compound  system  functional  remark  distance from Cl to the nearest host atom [Å]  coordination number of Cl
additional Cl atom in a-Ti42Si8N50  averaged over supercells, most stable site in each  r²SCAN  a most stable site has a host atom moved to another place, and a lower one may have been missed; a learned potential made the glass  2.35  4.7